Calculated properties

Compound; Space group; Method; Result
CuCo₂F₆ (copper cobalt fluoride); #136; r2SCAN+U; "average net Bader charge per Cu atom 1.43 e; average net Bader charge per Co atom 1.57 e; average net Bader charge per F atom -0.76 e"
Ni₃CuC (nickel copper carbide); #221; r2SCAN; "average net Bader charge per Ni atom 0.32 e; average net Bader charge per Cu atom 0.09 e; average net Bader charge per C atom -1.04 e"
Li₂PtSi₃ (lithium platinum silicide); #194; r2SCAN; "average net Bader charge per Li atom 0.88 e; average net Bader charge per Pt atom -1.82 e; average net Bader charge per Si atom 0.02 e"
DyFe₄Si₂ (dysprosium iron silicide); #58; r2SCAN; "average net Bader charge per Dy atom 1.55 e; average net Bader charge per Fe atom -0.05 e; average net Bader charge per Si atom -0.67 e"